Cu₂GeHgS₂Te₂ in #42; PBEsol; a: 8.190 Å; b: 8.220 Å; cell parameter along the c axis: 11.19 Å; crystallographic density D_x: 6.347 g/cm³; mean NN distance: 2.401 Å; shortest interatomic distance: 2.289 Å
Al₂NiW in #225; PBEsol; a: 6.006 Å
AlMo₂N in #194; r2SCAN; a: 2.833 Å; cell parameter along the c axis: 14.67 Å
AsGaInN in #8; r2SCAN; a: 13.83 Å; b: 3.732 Å; cell parameter along the c axis: 6.545 Å; crystallographic density D_x: 6.020 g/cm³; mean NN distance: 2.187 Å; lattice angle β of the conventional cell: 116.7 °
NaLi2AsO4 in Pmn21; HSE06; a: 6.942 Å; b: 5.246 Å; cell parameter along the c axis: 5.064 Å
AgGeO₅Ta in #15, substitutional Pt on the Ag site, 1 in every 4 substituted; r2SCAN; a: 6.627 Å; b: 9.190 Å; cell parameter along the c axis: 7.476 Å; ⟨d⟩ from the doped site to its 7 NNs: 2.610 Å; relative change in volume per atom: -1.721 %
cubic monocalcium silicate perovskite, substitutional Sr on the Ca site, 25% Sr doping; HSE06; a: 3.588 Å; ⟨d⟩ from the doped site to its 12 NNs: 2.556 Å; relative change in volume per atom: 1.754 %
AlNaSi in #129, substitutional Ge on the Si site, 1 in every 8 substituted; r2SCAN; a: 4.112 Å; cell parameter along the c axis: 7.306 Å; ⟨d⟩ from the doped site to its 4 NNs: 2.598 Å; relative change in volume per atom: 0.286 %